DFT results

At the r2SCAN meta-GGA level, a neutral Zn-on-Te antisite (site 6 of 7) in CdZn7SeTe7 (Pm) (32-atom cell) shows an average outward relaxation of the first-neighbor shell around the defect of -0.134 angstrom and a max. displacement of host atoms of 0.643 angstrom.